Computed values

When the reaction [C4H11N]* + HfCl4 → [C4H11N]·HfCl4 at a full inhibitor layer of butylamine (bound by BuNH2 → C4H11N*; 1.7 per nm²), less one molecule per cell, on non-crystalline Si$_3$N$_4$ with 4.3 surface NH$_2$ and 4.3 surface NH per square nanometer (cell footprint 1.16 nm²) is calculated with r²SCAN+rVV10 (remark: one patch of a glass that a learned potential made; the reference layer relaxed to a lower form; the slab has a lower form), the Hf–N distance of the forming or breaking bond in the activated complex is 2.60 Å and the N–Si distance of the forming or breaking bond in the activated complex is 2.53 Å.
When the reaction Hf(NMe2)4 → Hf(NMe2)3* + NMe2* (Hf(NMe2)4 = tetrakis(dimethylamido)hafnium) at a full inhibitor layer of methanethiol (bound by MeSH → CH3S* + ½ H2; 8.1 per nm²), less one molecule per cell, on W(110) (clean surface) (cell footprint 1.48 nm²) is calculated with r²SCAN+rVV10 (remark: an unconfirmed saddle; the inhibitors move aside, over an unknown barrier; the reference layer relaxed to a lower form), the Hf–N distance of the forming or breaking bond in the activated complex is 2.75 Å and the N–W distance of the forming or breaking bond in the activated complex is 2.38 Å.